At the r2SCAN level, orthorhombic Mo2Hf2CN2 (space group Imm2) shows a lowest q = 0 optical phonon frequency ν_opt (minus sign if imaginary) of 59.50 cm-1.